Simulation summary

## reaction intermediate for cleavage of the Cd–Te bond in Cd(OH)(H2O)2-TeH (CdTe cluster model) by HCl in aqueous solution, 3 further explicit waters, etchant at 1 mol/L, its parts already together, a path on which the metal first binds the new group; at this point: with the bond whole and a new group other than water on the metal
B3LYP-D4/C-PCM results
Cd–Te_LG distance (LG: leaving group): 2.743 Å
interatomic distance between Cd and Cl in the new bond: 2.501 Å
new bond–leaving group bond angle: 136 deg

## Cl occupying the oxygen site in underdense a-InGaZnO4 (ρ = 4.75 g cm⁻³), oxygen site, original nearest neighbors: Ga 1.83 Å, Zn 2.00 Å, In 2.06 Å
HSE06 results
remark: a learned potential made the glass; not checked against measurements; one site in one model
Fermi level, counted upwards from the conduction band minimum, at which the ion takes two electrons and parts into a neutral O vacancy and a distant ion (charge +1): 0.01 eV